DFT results

1. c-boron nitride: LDA energy relative to the P63/mmc structure -63.57 meV/atom